The (103) surface of SrBa2O3 (space group Immm) was studied in r²SCAN, where its valence band maximum below the vacuum level equals 3.21 eV. Within HSE06, AgHoTe2 (space group P-421m) (remark: 4f levels left out) is found to have a calculated VBM–CBM gap of 1.46 eV. Ni19Y3B10O (space group Cm) (without spin polarization) was studied in r²SCAN, where its calculated VBM–CBM gap equals 0.00 eV. TaTi2Si6 (space group C222) was studied in r²SCAN, where its r2SCAN square-wire resistivity ρ (w = 8 nm, T = 300 K) equals 26.1 μΩ cm. Within r²SCAN, WInO4 (space group P2/c) is found to have a G of 62 GPa and an E of 163 GPa. Within DD-r²SCANH with spin-orbit coupling, Zn4TeS3 (space group P-43m) is found to have a lowest direct band-to-band transition energy minus band gap in DD-r2SCANH of 0.00 eV. The (10-1) surface of In5Hg4Se (space group R-3m) was studied in r²SCAN+rVV10, where its surface formation energy equals 0.54 J/m2. Cs3IO5 (space group Cmcm) was studied in TASK, where its calculated energy difference ΔE_g between the smallest direct and fundamental band gaps in TASK equals 0.00 eV. Within r²SCAN, Al2Ti5C2N (space group R-3m) is found to have a ΔH_f of -1.04 eV atom⁻¹. Within HSE06, Bi7Zn16InV8O48 (space group P1) is found to have a calculated band gap in the presence of spin-orbit coupling of 3.82 eV. Within r²SCAN, Be12Fe (space group I4/mmm) is found to have a density ρ of 2.58 g/cc, a decomposition energy (negative if stable) of 45 meV atom⁻¹, a crystal binding energy relative to isolated atoms of 3.87 eV atom⁻¹ and an electronic density of states at the Fermi level N(E_F) of 0.20 per eV per atom. Measurements on Be12Fe (I4/mmm) find a density of 2.446 g/cm³ (X-ray density). Within r²SCAN+rVV10, a neutral tellurium monovacancy (VTe) in InBiTe (space group Pnma) (at the Te-rich extreme) is found to have a formation energy of 2.13 eV.